Calculated properties

Calculations on tetragonal ordered Cs₀.₅K₀.₅F [No. 123] with PBE (remark: doubtful: the cell and its end members may not have kept one structure) yield a ΔH_mix relative to CsF (Fm3̄m) and KF (Fm3̄m) of 48.90 meV per atom. Calculations on cubic ordered Cs₀.₇₅K₀.₂₅F [No. 221] with PBEsol (remark: doubtful: the cell and its end members may not have kept one structure) yield a ΔH_mix relative to CsF (Fm3̄m) and KF (Fm3̄m) of 32.65 meV per atom.